Calculated properties

boron nitride [F-43m], nitrogen–boron divacancy, charge -1, spin 1/2, about Cs symmetry, nucleus: B with 4 N at 1.52 to 1.59 Å, 1.52 Å from the atom with the most spin, mean of 2 alike | HSE06 | ¹¹B nuclear quadrupole coupling eQV_zz/h: -0.47 MHz | asymmetry of the EFG tensor: 0.89 | atomic spin population (Voronoi partitioning): -0.004 electrons | site-projected net spin of s character (PAW sphere): -0.004 electrons | PAW-sphere p spin population of the atom: -0.011 electrons
4H-silicon carbide, defect pair of interstitial H and B replacing Si, 4H polytype, charge -1, spin 1/2, on the hexagonal site of Si, about C3v symmetry, nucleus: B with 3 C at 1.66 to 1.67 Å and 1 H at 1.71 Å, part of the defect and with the most spin | HSE06 | ¹¹B nuclear quadrupole coupling eQV_zz/h: 1.61 MHz | asymmetry of the EFG tensor: 0.00 | atomic spin population (Voronoi partitioning): 0.333 electrons | site-projected net spin of s character (PAW sphere): 0.018 electrons | PAW-sphere p spin population of the atom: 0.183 electrons
β-silicon nitride, defect pair of P replacing Si and B replacing Si, charge +1, spin 1/2, about C1 symmetry, nucleus: B with 4 N at 1.56 to 1.71 Å, part of the defect, 1.71 Å from the atom with the most spin | r2SCAN on HSE06 geometries (remark: the sign means little, as η is near 1) | ¹¹B nuclear quadrupole coupling eQV_zz/h: -1.01 MHz
quartz (silicon dioxide) [P3221], defect pair of B replacing Si and B replacing Si, charge -1, spin 1/2, about C1 symmetry, nucleus: B with 4 O at 1.42 to 1.61 Å, part of the defect, 1.61 Å from the atom with the most spin | HSE06 | ¹¹B nuclear quadrupole coupling eQV_zz/h: 1.33 MHz | asymmetry of the EFG tensor: 0.28 | atomic spin population (Voronoi partitioning): -0.011 electrons | site-projected net spin of s character (PAW sphere): -0.003 electrons | PAW-sphere p spin population of the atom: -0.011 electrons